ZnMnTe2 [P-4m2]
functional: r2SCAN+rVV10 and PBEsol+U
remark: signs depend on the cell's orientation
e15 coefficient: 0.01 C m⁻²
e31 coefficient: 0.08 C m⁻²

Sr2MnTiO5 [Ima2]
functional: r2SCAN+U and HSE06
remark: signs depend on the cell's orientation
e15 coefficient: -0.41 C m⁻²
e24 coefficient: 0.81 C m⁻²
e31 coefficient: -1.39 C m⁻²
e32 coefficient: 1.20 C m⁻²
e33 coefficient: 2.03 C m⁻²

Cu2FeSnS4 [I-42m]
functional: r2SCAN and PBEsol+U
remark: signs depend on the cell's orientation
e14 coefficient: 0.07 C m⁻²
e36 coefficient: 0.10 C m⁻²

ordered Cd0.5Zn0.5Te [P-4m2]
functional: r2SCAN+rVV10 and r2SCAN
remark: signs depend on the cell's orientation
e15 coefficient: -0.04 C m⁻²
e31 coefficient: -0.02 C m⁻²

Sr(VO)2(PO4)2 [Fdd2]
functional: r2SCAN+U and HSE06
remark: signs depend on the cell's orientation
e15 coefficient: -0.53 C m⁻²
e24 coefficient: -0.09 C m⁻²
e31 coefficient: -0.69 C m⁻²
e32 coefficient: 0.01 C m⁻²
e33 coefficient: -0.38 C m⁻²

RbBrO3 [R3m]
functional: r²SCAN
remark: signs depend on the cell's orientation
e15 coefficient: -0.30 C m⁻²
e22 coefficient: 0.09 C m⁻²
e31 coefficient: -0.19 C m⁻²
e33 coefficient: -0.60 C m⁻²

SrHfSi3O9 [P-6c2]
functional: r²SCAN
remark: signs depend on the cell's orientation
e22 coefficient: 0.09 C m⁻²

Zn5In2S8 [I-4m2]
functional: r²SCAN
remark: signs depend on the cell's orientation
e15 coefficient: 0.13 C m⁻²
e31 coefficient: 0.14 C m⁻²

sodalite-type Ca4Al6O13
functional: r²SCAN
remark: signs depend on the cell's orientation
e14 coefficient: 0.33 C m⁻²

SnI2O6F2 [P21]
functional: r2SCAN+rVV10 and r2SCAN
remark: signs depend on the cell's orientation
e14 coefficient: 0.01 C m⁻²
e16 coefficient: -0.10 C m⁻²
e21 coefficient: 0.06 C m⁻²
e22 coefficient: 0.12 C m⁻²
e23 coefficient: -0.04 C m⁻²
e25 coefficient: -0.01 C m⁻²

NH4LiBeF4 [Pna21]
functional: r²SCAN
remark: signs depend on the cell's orientation
e15 coefficient: 0.08 C m⁻²
e24 coefficient: 0.26 C m⁻²
e31 coefficient: 0.16 C m⁻²
e32 coefficient: 0.38 C m⁻²
e33 coefficient: 0.03 C m⁻²

GaAl2P3 [Cc]
functional: r²SCAN
remark: signs depend on the cell's orientation
e31 coefficient: -0.03 C m⁻²
e32 coefficient: -0.02 C m⁻²
e33 coefficient: 0.05 C m⁻²
e35 coefficient: 0.00 C m⁻²

NaGe3P3 [Pmc21]
functional: r²SCAN
remark: signs depend on the cell's orientation
e15 coefficient: -0.13 C m⁻²
e24 coefficient: -0.11 C m⁻²
e31 coefficient: -0.18 C m⁻²
e32 coefficient: -0.11 C m⁻²
e33 coefficient: 0.35 C m⁻²

MnTe [F-43m]
functional: r2SCAN+rVV10 and PBEsol+U
remark: signs depend on the cell's orientation
e14 coefficient: 0.03 C m⁻²

Cu2CdGeSeS3 [Cm]
functional: r²SCAN
remark: signs depend on the cell's orientation
e11 coefficient: 0.02 C m⁻²
e12 coefficient: -0.01 C m⁻²
e13 coefficient: -0.02 C m⁻²
e15 coefficient: 0.25 C m⁻²
e24 coefficient: -0.20 C m⁻²
e26 coefficient: -0.02 C m⁻²

SrSi7P10 [P1]
functional: r²SCAN
remark: signs depend on the cell's orientation
e21 coefficient: 0.04 C m⁻²
e22 coefficient: 0.31 C m⁻²
e23 coefficient: -0.04 C m⁻²
e24 coefficient: 0.10 C m⁻²
e25 coefficient: -0.02 C m⁻²
e26 coefficient: 0.24 C m⁻²